Calculated properties

DFT (PBEsol) run on Li2TaNb5O16 (space group P1) finished: static dielectric constant = 31.4
r2SCAN meta-GGA run on Ca5SeS3Te (space group Cm), on the lattice of Sr5SeS3Te finished: static dielectric constant = 36.0
r2SCAN meta-GGA run on Lu2Al2GaN5 (space group R-3m), -2.4% uniaxial strain along [1-100] finished: static dielectric constant = 41.8
DFT (PBEsol) run on Mg2Cd3S2Se3 (space group R3m) (remark: doubtful) finished: static dielectric constant = 9.1
DFT (PBEsol) run on CuGa2S3Br (space group Cm) (remark: doubtful) finished: static dielectric constant = 9.2
r2SCAN meta-GGA run on Li3TaO4 (space group I-42m), on the lattice of Li3VO4 finished: static dielectric constant = 5.5
r2SCAN meta-GGA run on Ga5AlN6 (space group Cmmm), +1% biaxial strain in the (001) plane finished: static dielectric constant = 51.4
DFT (PBEsol) run on InSe (space group Pnnm) (remark: doubtful: it relaxed to a cell whose proportions differ from the given one's by over 8%) finished: static dielectric constant = 24.7; vs observed: InSe (phase not stated): static permittivity 10.6
DFT (PBEsol) run on ordered Mg0.5Zn0.5Te (space group Pmc21), +2.4% biaxial strain in the (100) plane, other dimensions held finished: static dielectric constant = 10.1
DFT (PBEsol) run on KLi2Sb (space group R-3m) (remark: doubtful) finished: static dielectric constant = 13.2
DFT (PBEsol) run on ordered MgS0.2Se0.8 (space group Immm) finished: static dielectric constant = 17.4
DFT (PBEsol) run on Ba2InO3F (space group P4/nmm), -2% biaxial strain in the (001) plane finished: static dielectric constant = 21.2
r2SCAN meta-GGA run on KRb2Sc3Te6 (space group Cm) finished: static dielectric constant = 14.0
DFT (PBEsol) run on LiHfPtAl (space group F-43m) finished: static dielectric constant = 24.4
DFT (PBEsol) run on CuInGeS4 (space group I-4) (remark: doubtful) finished: static dielectric constant = 10.7
r2SCAN meta-GGA run on tetragonal scheelite BiVO4 (space group I41/a), +2% uniaxial strain along [001] finished: static dielectric constant = 99.9; vs observed: unstrained BiVO4 (monoclinic scheelite): static permittivity 68 (ceramic, at microwave frequency)